First-principles data

a stack of MoSe2, MoSe2 and WSe2 (bottom to top) in AbA CaC BcB stacking (registry given bottom first, anions in caps, strained to a shared lattice constant a) was studied in r2SCAN+rVV10 (remark: not checked against measurements), where its contribution of layer 2 from the bottom to the conduction band minimum equals 58 % and its contribution of layer 3 from the bottom to the conduction band minimum equals 11 %.
a 3-layer stack of GaSe in AbbA BaaB AbbA stacking (stacking order: bottom → top, anions: uppercase) was studied in HSE06 on r2SCAN+rVV10 geometries (remark: not checked against measurements), where its contribution of layer 2 from the bottom to the conduction band minimum equals 41 % and its contribution of layer 3 from the bottom to the conduction band minimum equals 29 %.